* Na4SiO4 (P42/nmc, #137): DFT-r2SCAN net magnetic moment 0.00 μB per atom
* Cu5Ni5Y2 (Pmmm, #47): DFT-r2SCAN volume 13.8 Å³ per atom